According to HISS, the Sn_Hf–H_i complex in baddeleyite-type hafnium oxide (spin magnetic moments of 1 and 0 μB in charge states 0 and -1, respectively, metastable in charge state -1) (remark: one charge is never the lowest (negative U); the host also self-traps holes; such values missed their lab check) has an emission FWHM at 0 K for hole capture in charge state -1 of 0.62 eV. According to PBEsol ΔSCF on r2SCAN+rVV10 geometries, a C atom (bonded to 3 H and N; one of 6 alike) of intact adsorbed ZrCp(NMe2)3 on dried amorphous SiO2, with strained, exposed Si and 1.4 free OH per nm² (coverage 0.69 per nm²) (remark: its lab check passed, but had no case like this; one small patch, and a learned potential made the glass; the surface is metastable, as it has a lower form; partly dissociated, with a bond stretched by over 18%; at best metastable, as a reacted form is lower) has a BE(C 1s) relative to E_vac of the surface prior to adsorption (single-line experimental calibration) of 291.63 eV.